Calculated properties

* tetragonal Cr1 Mg2 N4 Zn1 [I-42m, #121]: r²SCAN formation energy from the elements -0.64 eV/atom